Simulation summary

BaCsI<sub>3</sub>(010) surface (space group #62), slab thickness = 10.5 Å | PBEsol | ionization energy: 5.81 eV
chalcopyrite CuAlSe2 (space group I-42d), (110) surface, 6.0 Å film | r²SCAN0 | ionization energy: 6.84 eV
CsTlClI (space group P4mm), (110) surface, 6.8 Å film | HSE06@PBE | ionization energy: 5.46 eV
Sn<sub>2</sub>ZrS<sub>6</sub>, neutral sulfur-site vacancy (next to 2 Sn and 1 Zr) in a sheet, simulation box of 27 atoms | r2SCAN (remark: doubtful) | ionization energy: 6.24 eV
Ge<sub>2</sub>Sb<sub>4</sub>Se<sub>3</sub>Te<sub>5</sub>, two-dimensional crystal | SCAN (remark: doubtful) | ionization energy: 5.84 eV
ScInSe<sub>3</sub>(11-20) surface (space group #194), slab thickness = 8.6 Å | PBE | ionization energy: 5.26 eV
K2Na3Cl5 (space group I4/mmm), (100) surface, 8.4 Å film | PBEsol | ionization energy: 6.04 eV
cubic K2PtBr6 (space group Fm-3m), (111) surface, 6.1 Å film | r2SCAN | ionization energy: 6.57 eV
yttrium nitride(001) surface (space group #225), slab thickness = 7.2 Å | LDA | ionization energy: 3.43 eV
rock-salt magnesium sulfide(001) surface, slab thickness = 15.5 Å | PBEsol | ionization energy: 5.48 eV
HfTiO4 (space group P2/c), (001) surface, 5.1 Å film | r2SCAN | ionization energy: 6.33 eV
Pb<sub>5</sub>S<sub>2</sub>Se<sub>3</sub>(110) surface (space group #12), slab thickness = 4.1 Å | PBE | ionization energy: 4.56 eV
α-quartz silica(0001) surface, slab thickness = 9.1 Å | LDA | ionization energy: 8.62 eV; vs experiment: SiO2 (amorphous): ionisation energy 9.4 eV
scacchite (MnCl2) (space group R-3m), sheet, 1 layer | LDA (remark: not the ground state) | ionization energy: 6.38 eV
gamma-CuI (space group F-43m), (110) surface, 6.3 Å film | HSE06+D3(BJ) | ionization energy: 5.75 eV; vs experiment: CuI (F-43m): ionisation energy 5.2 eV
Ga<sub>5</sub>InAs<sub>6</sub>(010) surface (space group #8), slab thickness = 18.2 Å | PBEsol | ionization energy: 4.91 eV
cubic cadmium sulfide(110) surface (space group #216), slab thickness = 8.2 Å | PW91 | ionization energy: 6.04 eV; vs experiment: CdS (phase not stated): ionisation energy 6.7 eV (single crystal, (110) face, 1x1 surface)
MgSc2GeO6 (space group P21/c), (010) surface, 5.3 Å film | HSE06 | ionization energy: 7.36 eV
CdZnSeTe (space group P3m1), (11-20) surface, 4.3 Å film | PBE | ionization energy: 5.77 eV
PbHgSeTe (space group P63mc), sheet, 2 layers | LAK (remark: doubtful) | ionization energy: 5.76 eV
ScSbSe<sub>2</sub>Te (space group #160), two-dimensional crystal, 1 layer thick | HSE06 (remark: doubtful) | ionization energy: 4.94 eV
Mg2ZnSi3N6 (space group Cm), (010) surface, 13.8 Å film | r2SCAN | ionization energy: 4.57 eV
silver(III) oxide(010) surface (space group #43), slab thickness = 12.9 Å | PBE+D4 | ionization energy: 6.64 eV
Li2PdH4 (space group I4/mmm), (101) surface, 14.7 Å film | HSE06 | ionization energy: 6.29 eV